- rhombohedral NbAu3Se3S (space group R3m): PBE V/N 28.1 Å3/atom
- Fe2PtNi (space group Pmmm), +4.5% biaxial strain in the (010) plane: LDA average DOS within approximately ±0.2 eV of the Fermi level 0.833 states/eV per atom, ⟨vF⟩ 3.123 10⁵ m/s, spin polarization around the Fermi energy -61.40 %, max. atomic spin moment ms 2.727 μB
- hexagonal ZnS (space group P63mc), +1.6% biaxial strain in the (0001) plane: PET-MAD-S 1.6 (machine-learned potential) total energy per atom referenced to zero strain 4.700 meV per atom, mean in-plane normal stress in the tension-positive convention 2.359 GPa
- rhombohedral TiSnPb2O6 (space group R3m), +1.6% uniaxial strain along [0001]: PET-OMat-S (machine-learned potential) total energy per atom referenced to zero strain 1.646 meV per atom, stress along the uniaxial loading direction (positive for tension) 2.473 GPa
- YInN2 (space group P21/m): LDA CBM effective mass 0.13 m_0
- rhombohedral ZrSi6C7 (space group R3m): GFN1-xTB (tight binding) CBM effective mass 4.23 m_0
- trigonal AlGaInN3 (space group P3m1), +0.75% biaxial strain in the (11-20) plane: PBE ε(0) 51.9
- monoclinic TaHfN2 (space group C2): SevenNet-0 (machine-learned potential) V/N 11.3 Å3/atom